According to DFT (r2SCAN), Rh$_3$BiTe$_5$ (P2/m) has a mean atoms-in-molecules (AIM) basin volume for Bi of 26.1 Å^3, a mean atoms-in-molecules (AIM) basin volume for Rh of 18.6 Å^3 and a mean atoms-in-molecules (AIM) basin volume for Te of 27.3 Å^3.